Task: estimate the r2SCAN result for Co₂Ni₇H (#162).
Answer: density ρ 9.06 g/cc, atomisation energy per atom 4.42 eV atom⁻¹ and N(E_F) 0.992 per eV per atom